DFT results

| Compound | System | Method | Remark | Result |
|---|---|---|---|---|
| native-oxide model for ruthenium consisting of a disordered RuO2 layer on Ru(0001) with 3.8 OH per square nanometre | reaction RuCp2 → C10H9Ru* + H* (by C-H scission; RuCp2 = bis(cyclopentadienyl)ruthenium), simulation cell cross-section 1.57 nm² | r2SCAN+rVV10 | one patch of a glass that a learned potential made | H–O separation at the saddle point for the bond that forms 1.22 Å; d_TS(C–H) of the bond cleaved in the reaction 1.42 Å; lower bound on ν_imag of the transition state 1399 cm⁻¹ |
| TiN(111), with a full layer of O in the places of the next N, and H on one O in three, carrying the product of O-H* + MoO2Br2 → O-MoO2Br* + HBr | reaction MoO2Br* + H2 → MoHOBr(OH)*, 0.93 nm² cell | r2SCAN+rVV10 | other bonds change too; the reference surface relaxed to a lower form | H–O separation at the saddle point for the bond that forms 1.30 Å; Mo–H separation at the saddle point for the bond that forms 1.88 Å; H-H separation in the transition state, bond broken in the reaction 0.98 Å; lower bound on ν_imag of the transition state 1276 cm⁻¹; zero-point energy correction to the transition-state energy relative to the separated reactants 0.09 eV |